Relaxed structures from a DFT study of these cases:
- the reaction Hf(OiPr)3* + Cl* + iPrOH(g) → Hf(OiPr)4* + HCl(g) at a top Hf atom (originally bonded to 4 O and 3 Cl) on chlorinated monoclinic HfO2(-111), with 9.2 Cl per nm²
- the reaction Hf(OiPr)4* → Hf vacancy + Hf(OiPr)4(g) at a top Hf atom (originally bonded to 4 O and 3 Cl) on chlorinated monoclinic HfO2(-111), with 9.2 Cl per nm²
- the reaction Hf* + 4 Cl* → Hf vacancy + HfCl4(g) at a top Hf atom (originally bonded to 4 O and 3 Cl) on chlorinated monoclinic HfO2(-111), with 9.2 Cl per nm²
- the reaction Hf* + 4 Cl* + 4 iPrOH(g) → Hf vacancy + Hf(OiPr)4(g) + 4 HCl(g) at a top Hf atom (originally bonded to 4 O and 3 Cl) on chlorinated monoclinic HfO2(-111), with 9.2 Cl per nm²
- a top Hf atom (originally bonded to 4 O and 3 Cl) carrying 3 OiPr (the surface has 3 Cl fewer) on chlorinated monoclinic HfO2(-111), with 9.2 Cl per nm²
- a top Hf atom (originally bonded to 4 O and 3 Cl) carrying 4 OiPr (the surface has 4 Cl fewer) on chlorinated monoclinic HfO2(-111), with 9.2 Cl per nm²

They can include metastable forms and reference structures, such as a clean host or a free molecule. Learned potentials proposed many of the starting structures, and made any amorphous part.

A slab (C12Cl20H28Hf36O64), relaxed in r2SCAN+rVV10 with the first 42 atoms held:
160
Lattice="11.8704 0 0 -4.9449 11.0328 0 0 0 30" pbc="T T F"
Cl 4.511 2.11 6
Cl -1.092 5.788 6.001
Cl 5.171 9.465 6
Cl -0.351 2.509 6.469
Cl 5.913 6.187 6.468
Cl 0.31 9.863 6.469
Cl 7.944 3.608 6.684
Cl 2.34 7.286 6.684
Cl -3.265 10.963 6.684
Cl 7.888 0.628 6.99
Cl 2.283 4.305 6.99
Cl -3.322 7.982 6.99
O 10.39 0.469 8.192
Hf 9.594 2.335 8.177
O 4.785 4.146 8.191
Hf 3.989 6.012 8.177
O -0.821 7.824 8.192
Hf -1.616 9.69 8.177
Hf 3.752 2.41 8.281
Hf -1.853 6.087 8.281
Hf 4.413 9.765 8.281
O 4.139 0.48 8.472
O -1.466 4.158 8.473
O 4.799 7.835 8.473
Hf 6.124 0.074 8.667
Hf 0.519 3.752 8.666
Hf 6.784 7.429 8.666
O 1.78 2.051 8.759
O 8.045 5.729 8.76
O 2.44 9.406 8.759
Hf 0.452 0.42 8.874
Hf 6.717 4.098 8.874
Hf 1.112 7.775 8.874
O 5.896 2.092 9.122
O 0.29 5.77 9.121
O 6.556 9.447 9.121
O -0.585 2.196 9.509
O 5.681 5.873 9.509
O 0.076 9.551 9.509
O 8.383 2.891 9.671
O 2.777 6.569 9.671
O -2.828 10.246 9.671
O 3.745 2.952 10.364
O -1.862 6.612 10.397
O 4.449 10.272 10.42
O 6.624 0.19 10.734
O 0.981 3.829 10.722
O 7.299 7.553 10.771
O 0.229 0.29 10.998
O 6.506 3.965 10.977
O 0.879 7.673 10.973
Hf 5.417 2.025 11.224
Hf -0.148 5.72 11.28
Hf 6.091 9.362 11.337
O 4.18 0.422 11.434
O 4.856 7.739 11.413
O -1.415 4.088 11.504
Hf -0.279 2.307 11.616
Hf 5.989 5.969 11.565
Hf 0.386 9.676 11.617
Hf 8.532 3.452 11.677
Hf 2.896 7.134 11.715
Hf -2.694 10.856 11.679
O -1.556 9.088 11.827
O 9.675 1.666 11.854
O 4.105 5.349 11.871
Hf 8.418 0.045 11.985
Hf 2.744 3.817 11.966
Hf -2.753 7.455 11.999
O 1.72 1.866 12.335
O 8.034 5.49 12.335
O 2.43 9.177 12.267
O 1.622 5.597 12.352
O 7.218 1.892 12.486
O -3.951 9.309 12.565
O 4.43 2.801 12.804
O -1.025 6.625 12.885
O 5.131 10.126 12.984
O 0.513 10.209 13.611
O -0.187 2.825 13.713
O 2.601 0.02 13.805
O 8.897 3.475 13.764
O 3.159 7.24 13.764
Cl 5.942 6.789 13.953
O 8.026 0.002 14.123
O 2.461 3.85 14.109
O -3.164 7.366 14.161
O 6.493 3.87 14.302
Hf 7.956 5.312 14.392
Hf 2.196 9.025 14.369
Hf 1.505 1.712 14.454
O 0.173 0.087 14.627
Hf 7.568 2.008 14.558
Hf -3.44 9.407 14.641
Hf 4.545 3.273 14.734
O 0.959 7.499 14.874
O -1.439 9.042 14.882
O -2.005 5.273 15.016
Hf 2.556 5.834 15.03
Hf -1.015 7.093 14.971
Hf 5.041 10.629 15.086
Hf -0.649 11.001 15.125
O 5.742 1.536 15.216
Hf -1.382 3.364 15.17
O 9.533 1.574 15.304
O 3.289 1.795 15.423
O 4.244 5.024 15.532
O 3.804 9.002 15.581
Cl 0.398 5.083 16.182
Cl 6.672 8.749 16.223
Cl 1.075 9.937 16.624
Cl 0.314 2.163 16.724
Cl 8.108 3.771 16.676
Cl -2.515 10.581 16.901
O 2.94 6.754 17.018
O 4.436 10.67 17.235
H 2.563 4.75 17.348
Cl -1.822 7.224 17.3
H 9.829 1.592 17.617
H 5.067 5.386 17.694
Hf 3.723 8.679 17.701
H 7.366 1.285 17.802
C 2.925 5.603 17.934
C 9.43 0.743 18.169
C 4.302 5.211 18.447
C 8.036 1.098 18.643
H 7.843 8.642 18.619
H 4.295 4.144 18.688
H 0.995 6.225 18.705
O 5.215 8.108 18.722
H 11.361 0.172 18.923
H -0.233 9.266 19.011
C 1.944 5.825 19.064
O 2.474 8.97 19.117
H 7.615 0.289 19.232
C 10.374 0.429 19.309
H 8.072 2.003 19.253
H 6.484 6.638 19.296
H 4.55 5.754 19.353
H 0.492 10.803 19.517
H 1.756 4.875 19.57
C 6.2 7.644 19.631
C 7.446 8.512 19.622
H 2.368 6.517 19.792
C 0.286 9.775 19.823
H 5.057 10.625 19.905
H 10.471 1.3 19.962
H 7.242 9.491 20.056
H 8.22 8.027 20.221
C 1.565 9.045 20.202
H 1.29 8.015 20.46
H -0.381 9.803 20.687
H 4.683 6.986 21.047
C 5.607 7.566 21.03
H 2.502 10.708 21.238
H 5.386 8.572 21.393
C 2.251 9.66 21.413
H 3.167 9.118 21.648
H 6.319 7.105 21.716
H 1.589 9.611 22.28

A slab (C12Cl20H28Hf36O64), relaxed in r2SCAN+rVV10 with the first 42 atoms held:
160
Lattice="11.8704 0 0 -4.9449 11.0328 0 0 0 30" pbc="T T F"
Cl 4.511 2.11 6
Cl -1.092 5.788 6.001
Cl 5.171 9.465 6
Cl -0.351 2.509 6.469
Cl 5.913 6.187 6.468
Cl 0.31 9.863 6.469
Cl 7.944 3.608 6.684
Cl 2.34 7.286 6.684
Cl -3.265 10.963 6.684
Cl 7.888 0.628 6.99
Cl 2.283 4.305 6.99
Cl -3.322 7.982 6.99
O 10.39 0.469 8.192
Hf 9.594 2.335 8.177
O 4.785 4.146 8.191
Hf 3.989 6.012 8.177
O -0.821 7.824 8.192
Hf -1.616 9.69 8.177
Hf 3.752 2.41 8.281
Hf -1.853 6.087 8.281
Hf 4.413 9.765 8.281
O 4.139 0.48 8.472
O -1.466 4.158 8.473
O 4.799 7.835 8.473
Hf 6.124 0.074 8.667
Hf 0.519 3.752 8.666
Hf 6.784 7.429 8.666
O 1.78 2.051 8.759
O 8.045 5.729 8.76
O 2.44 9.406 8.759
Hf 0.452 0.42 8.874
Hf 6.717 4.098 8.874
Hf 1.112 7.775 8.874
O 5.896 2.092 9.122
O 0.29 5.77 9.121
O 6.556 9.447 9.121
O -0.585 2.196 9.509
O 5.681 5.873 9.509
O 0.076 9.551 9.509
O 8.383 2.891 9.671
O 2.777 6.569 9.671
O -2.828 10.246 9.671
O 3.761 2.925 10.351
O -1.858 6.597 10.407
O 4.441 10.274 10.416
O 6.623 0.199 10.735
O 0.99 3.866 10.732
O 7.298 7.546 10.773
O 0.21 0.272 10.989
O 6.503 3.968 10.979
O 0.892 7.665 10.979
Hf 5.442 2.008 11.23
Hf -0.164 5.738 11.283
Hf 6.093 9.376 11.34
O 4.859 7.742 11.394
O 4.184 0.422 11.454
O -1.411 4.096 11.506
Hf -0.288 2.301 11.612
Hf 5.985 5.969 11.573
Hf 0.39 9.681 11.638
Hf 8.532 3.463 11.684
Hf 2.919 7.194 11.699
Hf -2.697 10.837 11.679
O 9.668 1.679 11.849
O -1.551 9.076 11.815
Hf 2.763 3.77 11.906
O 4.077 5.357 11.873
Hf 8.424 0.045 11.998
Hf -2.762 7.458 12.015
O 1.711 1.823 12.272
O 8.019 5.493 12.348
O 2.427 9.208 12.27
O 7.208 1.909 12.502
O 1.632 5.609 12.472
O -3.951 9.294 12.571
O 4.455 2.824 12.808
O -1.012 6.648 12.88
O 5.126 10.134 12.968
O 0.52 10.205 13.625
O -0.215 2.779 13.695
O 3.166 7.315 13.728
O 2.585 0.004 13.801
O 8.862 3.491 13.767
O 2.346 3.683 13.972
Cl 5.915 6.762 13.967
O 8.022 0.016 14.134
O -3.17 7.353 14.165
Hf 1.504 1.686 14.423
O 6.46 3.907 14.424
Hf 7.971 5.32 14.423
Hf 2.237 9.043 14.434
O 0.159 0.039 14.646
Hf 7.545 2.026 14.573
Hf 2.27 5.719 14.561
Hf 4.491 3.31 14.743
Hf -3.459 9.396 14.675
O 0.968 7.47 14.832
O -1.93 5.268 14.94
O -1.455 9.039 14.866
Hf -1.019 7.109 14.988
Hf 5.044 10.67 15.127
Hf -0.643 11.006 15.129
O 5.722 1.552 15.22
Hf -1.371 3.363 15.178
O 9.511 1.606 15.285
O 3.28 1.803 15.411
O 3.894 5.072 15.383
O 3.819 9.081 15.667
Cl 0.518 5.133 16.267
Cl 6.708 8.635 16.307
Cl 0.983 9.91 16.64
Cl 0.351 2.183 16.673
Cl 8.238 3.834 16.684
Cl -2.543 10.582 16.878
H 5.469 4.739 17.174
O 4.755 10.817 17.227
Cl -1.913 7.179 17.254
H 7.483 1.224 17.631
H 9.918 1.782 17.599
H 2.972 4.205 17.638
O 3.852 6.816 17.598
Hf 4.203 8.733 17.843
C 9.569 0.903 18.136
C 5.514 5.173 18.175
H 6.293 5.939 18.172
C 8.118 1.129 18.516
C 4.167 5.782 18.524
C 3.064 4.741 18.585
H 2.104 5.211 18.805
H 5.798 4.394 18.887
H 0.264 8.004 19.027
O 2.683 9.106 18.956
H 7.732 0.303 19.108
H 11.464 0.436 19.06
H 8.033 2.056 19.087
H -3.852 9.364 19.111
H 8.028 7.605 19.206
O 5.505 8.541 19.231
C 10.449 0.708 19.354
H 3.278 4.013 19.372
H 4.253 6.226 19.527
C 7.841 8.518 19.774
H 0.206 9.585 19.813
H 10.488 1.637 19.928
C 0.559 8.556 19.919
H 5.102 10.957 19.997
C 2.066 8.536 20.099
H 2.395 7.489 20.184
C 6.42 8.526 20.302
H -3.31 8.565 20.595
H 6.343 6.402 20.677
H 0.064 8.107 20.783
H 6.263 9.446 20.885
C 6.149 7.336 21.209
C 2.516 9.293 21.338
H 2.168 10.328 21.294
H 3.605 9.296 21.407
H 5.113 7.334 21.552
H 6.802 7.374 22.084
H 2.111 8.832 22.242

A slab (C12Cl20H28Hf36O64), relaxed in r2SCAN+rVV10 with the first 42 atoms held:
160
Lattice="11.8704 0 0 -4.9449 11.0328 0 0 0 30" pbc="T T F"
Cl 4.511 2.11 6
Cl -1.092 5.788 6.001
Cl 5.171 9.465 6
Cl -0.351 2.509 6.469
Cl 5.913 6.187 6.468
Cl 0.31 9.863 6.469
Cl 7.944 3.608 6.684
Cl 2.34 7.286 6.684
Cl -3.265 10.963 6.684
Cl 7.888 0.628 6.99
Cl 2.283 4.305 6.99
Cl -3.322 7.982 6.99
O 10.39 0.469 8.192
Hf 9.594 2.335 8.177
O 4.785 4.146 8.191
Hf 3.989 6.012 8.177
O -0.821 7.824 8.192
Hf -1.616 9.69 8.177
Hf 3.752 2.41 8.281
Hf -1.853 6.087 8.281
Hf 4.413 9.765 8.281
O 4.139 0.48 8.472
O -1.466 4.158 8.473
O 4.799 7.835 8.473
Hf 6.124 0.074 8.667
Hf 0.519 3.752 8.666
Hf 6.784 7.429 8.666
O 1.78 2.051 8.759
O 8.045 5.729 8.76
O 2.44 9.406 8.759
Hf 0.452 0.42 8.874
Hf 6.717 4.098 8.874
Hf 1.112 7.775 8.874
O 5.896 2.092 9.122
O 0.29 5.77 9.121
O 6.556 9.447 9.121
O -0.585 2.196 9.509
O 5.681 5.873 9.509
O 0.076 9.551 9.509
O 8.383 2.891 9.671
O 2.777 6.569 9.671
O -2.828 10.246 9.671
O 3.764 2.924 10.351
O -1.858 6.6 10.41
O 4.441 10.276 10.413
O 6.624 0.201 10.735
O 0.989 3.863 10.73
O 7.301 7.545 10.774
O 0.21 0.272 10.988
O 6.504 3.971 10.98
O 0.891 7.667 10.981
Hf 5.443 2.009 11.234
Hf -0.167 5.737 11.283
Hf 6.096 9.376 11.337
O 4.86 7.744 11.389
O 4.184 0.423 11.452
O -1.412 4.095 11.501
Hf -0.288 2.3 11.611
Hf 5.984 5.971 11.575
Hf 0.394 9.682 11.642
Hf 8.532 3.465 11.684
Hf 2.92 7.2 11.694
Hf -2.695 10.836 11.677
O -1.547 9.074 11.821
O 9.667 1.682 11.852
Hf 2.765 3.769 11.9
O 4.077 5.359 11.875
Hf 8.426 0.044 11.997
Hf -2.758 7.455 12.02
O 1.708 1.821 12.27
O 2.431 9.211 12.271
O 8.018 5.498 12.355
O 7.211 1.913 12.501
O 1.629 5.608 12.454
O -3.946 9.292 12.57
O 4.454 2.826 12.813
O -1.018 6.624 12.895
O 5.13 10.136 12.959
O 0.524 10.214 13.622
O -0.215 2.79 13.695
O 3.153 7.313 13.72
O 2.591 0.011 13.797
O 8.866 3.506 13.769
O 2.338 3.682 13.963
Cl 5.918 6.785 13.968
O 8.019 0.011 14.137
O -3.159 7.352 14.177
Hf 1.503 1.688 14.424
O 6.451 3.922 14.41
Hf 7.967 5.324 14.428
Hf 2.255 9.042 14.448
Hf 2.231 5.718 14.53
O 0.165 0.03 14.642
Hf 7.541 2.029 14.57
Hf 4.48 3.336 14.748
Hf -3.445 9.403 14.671
O 0.96 7.472 14.835
O -1.447 9.044 14.868
O -1.946 5.27 15.018
Hf -1.025 7.114 15.016
Hf 5.05 10.662 15.12
Hf -0.637 11.022 15.121
O 5.717 1.571 15.217
Hf -1.375 3.356 15.181
O 9.513 1.596 15.259
O 3.277 1.82 15.405
O 3.86 5.109 15.361
O 3.864 9.058 15.652
Cl 0.566 5.131 16.31
Cl 6.797 8.608 16.343
Cl 0.992 9.931 16.62
Cl 0.325 2.173 16.672
Cl 8.203 3.749 16.672
H 5.848 5.38 16.758
Cl -2.529 10.604 16.875
O 4.833 10.788 17.218
Cl -1.837 7.228 17.312
H 9.765 1.771 17.499
H 7.421 1.02 17.619
H 3.648 4.354 17.623
O 4.649 6.746 17.644
C 5.431 5.591 17.758
Hf 4.433 8.66 17.857
H 5.138 3.462 18.043
C 9.539 0.887 18.088
C 4.58 4.396 18.185
H 7.277 6.545 18.378
H 0.844 7.823 18.433
C 8.078 0.946 18.489
O 2.687 8.668 18.623
C 6.57 5.799 18.739
H 7.11 4.869 18.918
H 7.79 0.053 19.045
H 11.452 0.567 19.048
H 7.906 1.823 19.118
H 4.333 4.467 19.247
H 2.438 6.086 19.171
C 1.564 8.053 19.229
C 10.443 0.892 19.302
O 5.571 8.895 19.387
H -3.707 9.214 19.462
H 10.493 1.908 19.702
H 6.156 6.144 19.686
H 0.621 9.943 19.676
C 1.982 6.757 19.899
H 10.048 0.241 20.078
H 7.938 7.608 20.164
C 0.917 9.029 20.194
H 1.115 6.261 20.341
C 7.788 8.674 20.333
H 0.024 8.586 20.64
C 6.322 9.009 20.572
H 2.712 6.957 20.688
H 6.284 10.058 20.893
H 1.616 9.29 20.993
H -3.489 8.969 21.202
H 5.703 7.116 21.433
C 5.689 8.179 21.679
H 4.65 8.482 21.827
H 6.228 8.321 22.618

A slab (C12Cl20H28Hf36O64), relaxed in r2SCAN+rVV10 with the first 42 atoms held:
160
Lattice="11.8704 0 0 -4.9449 11.0328 0 0 0 30" pbc="T T F"
Cl 4.511 2.11 6
Cl -1.092 5.788 6.001
Cl 5.171 9.465 6
Cl -0.351 2.509 6.469
Cl 5.913 6.187 6.468
Cl 0.31 9.863 6.469
Cl 7.944 3.608 6.684
Cl 2.34 7.286 6.684
Cl -3.265 10.963 6.684
Cl 7.888 0.628 6.99
Cl 2.283 4.305 6.99
Cl -3.322 7.982 6.99
O 10.39 0.469 8.192
Hf 9.594 2.335 8.177
O 4.785 4.146 8.191
Hf 3.989 6.012 8.177
O -0.821 7.824 8.192
Hf -1.616 9.69 8.177
Hf 3.752 2.41 8.281
Hf -1.853 6.087 8.281
Hf 4.413 9.765 8.281
O 4.139 0.48 8.472
O -1.466 4.158 8.473
O 4.799 7.835 8.473
Hf 6.124 0.074 8.667
Hf 0.519 3.752 8.666
Hf 6.784 7.429 8.666
O 1.78 2.051 8.759
O 8.045 5.729 8.76
O 2.44 9.406 8.759
Hf 0.452 0.42 8.874
Hf 6.717 4.098 8.874
Hf 1.112 7.775 8.874
O 5.896 2.092 9.122
O 0.29 5.77 9.121
O 6.556 9.447 9.121
O -0.585 2.196 9.509
O 5.681 5.873 9.509
O 0.076 9.551 9.509
O 8.383 2.891 9.671
O 2.777 6.569 9.671
O -2.828 10.246 9.671
O 3.723 2.926 10.413
O -1.806 6.6 10.378
O 4.452 10.233 10.36
O 6.602 0.186 10.716
O 7.301 7.546 10.749
O 1.003 3.871 10.768
O 0.224 0.295 10.993
O 6.504 3.962 10.98
O 0.886 7.64 10.989
Hf 5.38 2.059 11.264
Hf -0.119 5.714 11.305
Hf 6.136 9.338 11.267
O 4.188 0.431 11.504
O -1.399 4.081 11.538
O 4.903 7.737 11.559
Hf 0.394 9.658 11.618
Hf -0.289 2.318 11.658
Hf 8.534 3.455 11.658
Hf 5.976 5.94 11.66
Hf 2.919 7.14 11.735
Hf -2.696 10.857 11.674
Hf 8.386 0.038 11.848
O 9.65 1.663 11.849
O 4.026 5.358 11.768
O -1.547 9.085 11.792
Hf -2.738 7.453 11.923
Hf 2.777 3.802 12.034
O 8.182 5.492 12.191
O 2.432 9.173 12.243
O 1.705 1.862 12.348
O 7.179 1.909 12.434
O -3.965 9.286 12.503
O 1.626 5.617 12.559
O 4.531 2.931 12.93
O -1.042 6.6 12.894
O 5.129 10.15 12.864
O 6.042 5.722 13.622
O 0.501 10.126 13.619
O -0.314 2.705 13.775
O 8.609 3.473 13.818
O 3.211 7.315 13.817
O -2.407 10.982 13.772
O 3.043 11.017 13.913
O -3.262 7.335 14.06
O 2.437 3.773 14.172
Hf 7.883 5.447 14.222
Hf 2.215 9.04 14.426
Hf 1.379 1.638 14.453
Hf 7.514 1.835 14.46
Hf -3.5 9.345 14.601
O -4.797 11.026 14.571
O -1.483 8.944 14.804
Hf 5.024 10.597 14.811
Hf 2.365 5.831 14.856
O 0.946 7.464 14.918
O 5.635 1.514 14.987
Hf 4.337 3.205 15.015
Hf -1.037 7.005 14.975
O -2.126 5.232 15.1
Hf -0.721 10.899 15.064
O 9.365 1.472 15.36
O 3.172 1.647 15.416
Hf 10.333 3.321 15.364
O 4.078 5.124 15.609
O 3.74 9.363 15.618
Cl 6.371 8.442 15.729
Cl 6.863 3.944 16.011
Cl 0.364 4.919 16.073
Cl 1.004 10.096 16.642
Cl 0.307 1.987 16.693
Cl -2.713 10.371 16.824
O 2.57 6.383 17.05
O 4.346 3.233 17.24
Cl -1.726 7.256 17.29
H 1.096 7.773 17.304
H 4.772 1.246 17.381
Cl 9.612 3.516 17.677
Hf 4.134 5.235 17.783
H 7.626 6.86 17.788
H 3.339 8.766 17.84
C 1.797 7.249 17.945
C 4.596 2.074 18.072
O 5.728 6.201 18.06
H 2.48 1.765 18.338
H 6.743 2.406 18.278
H 6.168 8.759 18.514
H 0.38 5.709 18.566
C 6.921 6.735 18.615
C 2.765 8.225 18.59
C 3.395 1.737 18.926
C 5.855 2.268 18.896
C 1.006 6.49 18.992
H 7.691 4.79 19.139
H 3.458 7.69 19.25
C 6.645 8.093 19.233
H 2.218 8.942 19.206
H 3.509 0.728 19.328
H 6.017 1.392 19.527
H 5.751 3.139 19.549
H 0.34 7.201 19.486
O 3.594 4.866 19.593
C 7.514 5.756 19.61
H 7.583 8.549 19.554
H 1.667 6.056 19.732
H 3.31 2.434 19.754
H 8.474 6.128 19.972
H 5.99 7.995 20.103
H 6.844 5.624 20.463
H 1.868 3.339 20.896
C 3.584 4.675 20.996
H 4.338 3.906 21.219
H 4.945 6.321 21.334
C 2.232 4.175 21.492
H 1.481 4.965 21.46
H 3.234 6.738 21.52
C 3.983 5.963 21.698
H 2.325 3.844 22.528
H 4.058 5.801 22.775

A slab (C12Cl20H28Hf36O64), relaxed in r2SCAN+rVV10 with the first 42 atoms held:
160
Lattice="11.8704 0 0 -4.9449 11.0328 0 0 0 30" pbc="T T F"
Cl 4.511 2.11 6
Cl -1.092 5.788 6.001
Cl 5.171 9.465 6
Cl -0.351 2.509 6.469
Cl 5.913 6.187 6.468
Cl 0.31 9.863 6.469
Cl 7.944 3.608 6.684
Cl 2.34 7.286 6.684
Cl -3.265 10.963 6.684
Cl 7.888 0.628 6.99
Cl 2.283 4.305 6.99
Cl -3.322 7.982 6.99
O 10.39 0.469 8.192
Hf 9.594 2.335 8.177
O 4.785 4.146 8.191
Hf 3.989 6.012 8.177
O -0.821 7.824 8.192
Hf -1.616 9.69 8.177
Hf 3.752 2.41 8.281
Hf -1.853 6.087 8.281
Hf 4.413 9.765 8.281
O 4.139 0.48 8.472
O -1.466 4.158 8.473
O 4.799 7.835 8.473
Hf 6.124 0.074 8.667
Hf 0.519 3.752 8.666
Hf 6.784 7.429 8.666
O 1.78 2.051 8.759
O 8.045 5.729 8.76
O 2.44 9.406 8.759
Hf 0.452 0.42 8.874
Hf 6.717 4.098 8.874
Hf 1.112 7.775 8.874
O 5.896 2.092 9.122
O 0.29 5.77 9.121
O 6.556 9.447 9.121
O -0.585 2.196 9.509
O 5.681 5.873 9.509
O 0.076 9.551 9.509
O 8.383 2.891 9.671
O 2.777 6.569 9.671
O -2.828 10.246 9.671
O 3.766 2.907 10.362
O -1.869 6.602 10.399
O 4.441 10.287 10.432
O 6.636 0.186 10.744
O 0.999 3.864 10.726
O 7.277 7.545 10.776
O 0.236 0.28 10.996
O 6.493 3.967 10.964
O 0.89 7.656 11
Hf 5.479 2 11.237
Hf -0.2 5.709 11.282
Hf 6.08 9.392 11.345
O 4.843 7.756 11.435
O 4.213 0.418 11.501
O -1.419 4.077 11.495
Hf 5.967 5.974 11.542
Hf -0.264 2.291 11.604
Hf 0.412 9.666 11.647
Hf 8.518 3.435 11.686
Hf 2.905 7.185 11.723
Hf -2.672 10.831 11.679
O 4.042 5.378 11.808
O -1.542 9.056 11.813
O 9.685 1.679 11.855
Hf 2.786 3.775 11.911
Hf 8.433 0.065 12.044
Hf -2.772 7.451 12.009
O 1.773 1.835 12.285
O 7.962 5.484 12.335
O 2.462 9.204 12.307
O 7.238 1.934 12.494
O 1.569 5.583 12.481
O -3.949 9.292 12.57
O 4.534 2.919 12.791
O -1.131 6.527 12.902
O 5.166 10.156 12.987
O -0.161 2.752 13.616
O 0.513 10.063 13.642
O 8.859 3.547 13.805
O 3.029 7.237 13.786
O -2.342 11.024 13.791
O 2.52 3.751 14.029
Cl 5.75 6.605 13.983
O 8.065 0.041 14.187
O -3.209 7.306 14.163
Hf 1.517 1.696 14.42
Hf 7.871 5.33 14.396
Hf 2.2 9.01 14.476
Hf 1.892 5.721 14.557
O 0.207 0.122 14.721
Hf 7.608 2 14.746
Hf 4.543 3.171 14.743
O 6.497 3.884 14.742
Hf -3.438 9.386 14.652
O 5.648 1.429 14.809
O -1.475 8.954 14.881
O 0.035 5.133 14.974
O 0.862 7.503 14.96
Hf -1.287 3.532 15.073
Hf -1.139 6.944 15.072
Hf -0.665 10.916 15.116
Hf 5.099 10.709 15.167
O 9.679 1.684 15.333
O 3.302 1.753 15.436
O 9.462 5.197 15.566
O 3.78 9.133 15.714
Cl 6.712 8.56 16.09
Cl 3.773 5.122 16.227
Cl 0.595 2.749 16.578
Cl 1.022 10.036 16.691
Cl -2.568 10.55 16.879
Cl 7.361 2.316 17.144
H 6.478 5.793 17.079
O 5.078 10.646 17.237
H 0.74 5.537 17.403
Cl -1.481 7.286 17.424
H -0.072 0.593 17.512
O 2.483 7.439 17.813
Hf 3.855 8.847 17.849
H 9.928 2.188 17.973
C 10.956 0.288 18.131
C 6.847 5.933 18.103
H 7.691 6.623 18.086
H 1.991 4.802 18.426
C 1.163 5.514 18.406
H 7.192 4.965 18.469
O 5.248 7.697 18.493
C 10.296 1.507 18.738
C 1.634 6.893 18.821
H 7.043 9.521 18.767
H 0.765 7.555 18.908
H 4.891 5.745 18.956
C 5.723 6.466 18.984
H 0.379 5.156 19.077
C 6.553 10.391 19.2
H 9.444 1.212 19.349
O 3.144 9.863 19.31
H -0.856 2.04 19.366
H 0.495 10.084 19.405
H 7.323 0.677 19.678
H -4.58 10.941 19.788
H 5.764 10.051 19.875
H 3.137 6.067 20.14
C 2.329 6.802 20.175
C 2.423 10.724 20.163
C 6.184 6.641 20.422
C 0.999 10.223 20.361
H 7.028 7.333 20.461
H 2.742 7.762 20.481
H 6.499 5.686 20.847
H 1.613 6.479 20.934
H 0.998 9.27 20.894
H 0.428 10.944 20.949
H 5.375 7.045 21.031
H 9.113 0.189 21.35
C 3.154 10.849 21.491
H 3.212 9.872 21.978
H 7.57 0.501 22.157
